Simulation summary

Crystal & Case & Theory & Remark & Result \\
\hline
Ni(CH2CHCH2)2 adsorbate on delta-Ni2Si(100) indexed with b < a < c, Ni termination, precovered with SiCl at 8.6 nm⁻² & slab area 1.05 × 10⁻¹⁴ cm² per cell & rev-vdW-DF2 & the layer has a lower arrangement that the search missed & maximum Ni–C bond distance in the adsorbate 2.02 Å; d(C–C) in the adsorbate 1.41 Å \\
HCHO* → HCO* + H* on Ru(0001) precovered with 0.6 cymene nm⁻² & 1.59 nm² cell, cymene: p-cymene & harmonic transition-state theory on r2SCAN+rVV10//rev-vdW-DF2 & the same calculation in rev-vdW-DF2 missed its lab check on clean surfaces' barriers & log10(kf/s⁻¹) at 200 °C 13.0; log10(kf/s⁻¹) at 300 °C 13.1; log10(kf/s⁻¹) at 400 °C 13.1 \\
ZnO & silver–sulfur complex (Ag_Zn–S_O), q = 0, S = 1/2, approximately C_3v symmetry & HSE06 & - & sum of Ag atomic spin populations 0.35 electrons; sum of O atomic spin populations 0.30 electrons; sum of S atomic spin populations 0.32 electrons; sum of Zn atomic spin populations 0.03 electrons \\
low-k organosilicate glass (SiCOH) with a 1:3 CH3:Si ratio (Si30C10O55H30 supercell) & reaction Si-O + HBr → Si-Br + H-O of one molecule with one Si-O bond, r(Si–O) = 1.63 Å, θ(Si–O–Si) = 151°, one bond selected for low E_product, attacked Si CN = 3 (O) + 1 (C), leaving O CN = 2 (Si) & r2SCAN+rVV10 & the glass is a bond-switching model & zero-point energy correction to the pre-reaction complex energy (relative to the free gas and the empty glass) 0.05 eV; ZPE(products) − ZPE(free reactant molecule) − ZPE(empty glass) 0.13 eV \\